DFT results

- orthorhombic Cu2MgSiS4 (space group Pmn21): HSE calculated least direct gap 3.11 eV; vs measured: band gap 3.2 eV (orthorhombic)
- zincblende AlAs (space group F-43m): r2SCAN+rVV10 magnetic moment 0.00 μB per atom